Calculated properties

Crystal, Symmetry, System, Method, Remark, Result, lab value
AgCu2Sn, P63/mmc, -, r²SCAN, -, volume per atom 16.2 Å3/atom, -
Ge2RhZr2, C2/m, -, r²SCAN, -, B0 157 GPa, -
CdMg2Se2Te, Cmc21, -, HSE06, -, theoretical direct band gap 2.82 eV, -
Mn3Fe, Immm, -, r²SCAN, -, B0 91 GPa, -
Mg8SrZn4(211) surface, I4/mmm, -, r²SCAN, -, surface energy per unit area 0.86 J/m^2, -
Sc5O2, C2/m, -, r²SCAN, -, calculated density 3.63 g/cm3; energy above the convex hull of competing phases 30 meV atom⁻¹; atomisation energy per atom 5.49 eV/atom; Fermi-level density of states 0.66 per eV per atom, -
KMo3Se3, P63/m, -, r²SCAN, -, calculated density 5.71 g/cm3; energy above the convex hull of competing phases -113 meV atom⁻¹; atomisation energy per atom 4.46 eV/atom, -
ordered Hg0.25Zn0.75O, Pmn21, -, r²SCAN, -, modulus of elasticity in shear 29 GPa; Young's modulus (Y) 81 GPa, -
Cd2MgSSe2, Cmc21, "ion: Ag, by: interstitial, directions: 1", "r²SCAN+rVV10 (on a learned potential's structures, which DFT didn't relax again where its forces were small, with any size correction from that potential's own relaxations)", -, lowest energy barrier for long-range migration of interstitial Ag 0.33 eV, -
Sc2CuGe, P21/m, -, r²SCAN, -, calculated density 5.10 g/cm3; energy above the convex hull of competing phases 67 meV atom⁻¹; atomisation energy per atom 4.58 eV/atom; Fermi-level density of states 0.60 per eV per atom, -
Ni6SnSi, P4/mmm, (112) surface, r²SCAN, -, surface energy per unit area 1.76 J/m^2, -
Hf5N4, I4/m, no spin, r²SCAN, -, formation energy per atom -1.70 eV/atom, -
BiIrO4, P21/c, "neutral O vacancy, O-rich", r²SCAN, -, defect formation energy 1.90 eV, -
TiFeCoGe, F-43m, -, r²SCAN, -, B0 183 GPa, -
Co5Pt4(301) surface, I4/mmm, -, r²SCAN, -, work function Φ 5.09 eV, -
InNi2Tm2, Cmmm, -, r²SCAN, -, B0 90 GPa, -
NiRhGa, P-3m1, -, r²SCAN, -, maximum local magnetic moment 0.70 Bohr magnetons; magnetic polarization J 0.00 T; abs(P(EF)) 0.00 %; energetic preference for ferromagnetism over the lowest-lying alternative ordering -19 meV per magnetic atom, -
B4Nb3(017) surface, Immm, -, r²SCAN, -, surface energy per unit area 3.08 J/m^2, -
PdTi3Zn2, Pmmm, spin-restricted, r²SCAN, -, calculated density 6.92 g/cm3; atomisation energy per atom 3.82 eV/atom; Fermi-level density of states 1.05 per eV per atom, -
In7O32RuV8, C2/m, -, HSE06, the magnetic order is undecided, magnetization M 0.02 μ_B/atom, -
ScPtSi2, Pnma, (301) surface, r²SCAN, -, work function Φ 4.28 eV, -
Fe3Ga3Mn2, Cm, -, r²SCAN, -, calculated density 7.69 g/cm3; energy above the convex hull of competing phases 72 meV atom⁻¹; atomisation energy per atom 3.73 eV/atom; Fermi-level density of states 0.52 per eV per atom, -
B2 CoTi, -, -, OFR2, -, theoretical band gap 0.00 eV, "band gap = 0 eV (a metal, no gap)"
trirutile iron tellurate, -, -, r²SCAN, -, elongation of the equilibrium morphology 1.37; equilibrium crystal shape (ECS) flatness 1; average surface energy of the equilibrium crystal shape 1.15 J/m^2; formation energy at a particle size of 5 nm -1.326 eV/atom; Wadell sphericity of the Wulff polyhedron 0.93, -